monoclinic ZrO2 (P21/c), interstitial B by HSE06 hybrid DFT (remark: a lower state may be missing; a further charge may be stable; this method missed its lab check) -> lowest thermodynamically stable charge state -3 e
PbZrO3 (Pbam), Sn on Pb's site, on the 4g site with 4 O neighbours at a mean 2.50 Å by r²SCAN with HSE06 band edges (remark: a charge may not be stable; a further charge may be stable) -> lowest thermodynamically stable charge state -4 e
rhombohedral YOF (R-3m), P on Y's site by HSE06 hybrid DFT -> lowest thermodynamically stable charge state -2 e
ζ-niobium pentoxide, W interstitial defect (W_i) by HSE06 hybrid DFT (remark: a lower state may be missing; a further charge may be stable; this method missed its lab check) -> lowest thermodynamically stable charge state 0.00 e
paratellurite (tellurium dioxide), Ag interstitial defect (Ag_i) by HSE06 hybrid DFT (remark: a lower state may be missing; this method missed its lab check) -> lowest thermodynamically stable charge state -1 e
Pb2ZrTiO6 (R3m), Mn on Zr's site by HSE06 hybrid DFT (remark: the carriers may be the host's own; a charge may not be stable; a further charge may be stable; this method missed its lab check) -> lowest thermodynamically stable charge state -3 e
alpha-quartz GeO2 (P3121), Rh on Ge's site by HSE06 hybrid DFT -> lowest thermodynamically stable charge state -1 e
alpha-bismuth selenide, Ar interstitial defect (Ar_i) by HSE06 hybrid DFT (remark: the carriers may be the host's own; a charge may not be stable; a lower state may be missing; a further charge may be stable; this method missed its lab check) -> lowest thermodynamically stable charge state 0.00 e
cubic lanthanum oxide (Ia-3, no. 206), Ta on the La site (Ta_La), Wyckoff 24d, CN = 6 (O), d_avg = 2.45 Å by r²SCAN with HSE06 band edges (remark: a further charge may be stable) -> lowest thermodynamically stable charge state 1 e
zircon (ZrSiO4), Nb on the Zr site (Nb_Zr) by DD-RSH-CAM (remark: the carriers may be the host's own; a charge may not be stable; this method missed its lab check) -> lowest thermodynamically stable charge state -1 e
orthorhombic antimony trisulfide, Nb on the Sb site (Nb_Sb), at the 4c position, 5 × S at ⟨d⟩ = 2.70 Å by HSE06 hybrid DFT (remark: a charge may not be stable; a further charge may be stable; the carriers may be the host's own) -> lowest thermodynamically stable charge state -4 e
ordered Mg0.5Zn0.5Se (P-4m2, no. 115), Si interstitial defect (Si_i), alloy with ordered site occupancies by r²SCAN+rVV10 with HSE06 band edges (remark: a lower state may be missing; a charge may not be stable; a further charge may be stable) -> lowest thermodynamically stable charge state -2 e
Al7BN8 (Cm), Co on B's site, an ordered alloy by r²SCAN with HSE06 band edges (remark: the carriers may be the host's own; a charge may not be stable; this method missed its lab check) -> lowest thermodynamically stable charge state -2 e
ordered In0.25Al0.75As (P-43m, no. 215), P on the Al site (P_Al), alloy with ordered site occupancies by DD-RSH-CAM (remark: a charge may not be stable) -> lowest thermodynamically stable charge state -2 e
ordered In0.125Al0.875N (Cm, no. 8), Nb on the Al site (Nb_Al), ordered alloy, Wyckoff position 4b, coordinated by 4 N at an average distance of 1.90 Å by DD-RSH-CAM (remark: a charge may not be stable) -> lowest thermodynamically stable charge state -1 e
HfZrO4 (P-1), interstitial Pd, an ordered alloy by DD-RSH-CAM (remark: a lower state may be missing; a charge may not be stable; the carriers may be the host's own; a further charge may be stable; this method missed its lab check) -> lowest thermodynamically stable charge state -3 e
ordered In0.5Al0.5P (P-4m2, no. 115), Ru on the In site (Ru_In) by r²SCAN with HSE06 band edges (remark: a charge may not be stable) -> lowest thermodynamically stable charge state -2 e
zircon-type hafnium silicate, Ir on the Si site (Ir_Si) by HSE06 hybrid DFT (remark: a further charge may be stable) -> lowest thermodynamically stable charge state -5 e